First-principles data

Formula & Symmetry & System & Theory & Result \\
\hline
Al2B2N3As & Pmm2 & - & rVV10 & calculated minimum direct band gap 1.238 eV \\
intermetallic Mg$_3$Sc & Pm$\bar{3}$m, #221 & - & r2SCAN+rVV10 & volume per atom 22.8 Å³ per atom \\
YbSnWO6 & P4mm & at 9 GPa & DFT-LDA & volume per atom 12.5 Å³ per atom \\
CdRuPBi & R3m, #160 & - & PET-OMAD-S (machine-learned potential) & bulk modulus B$_0$ 72 GPa \\